Simulation summary

Formula; Symmetry; Case; Theory; Remark; RPBE dissociative adsorption energy of NH3 (adjacent fragments) [eV]
monoclinic ordered Ba1.5Sr0.5Ge; P21/m; (100) slab; RPBE; on (100), N next to Ba, H to Ge; -0.95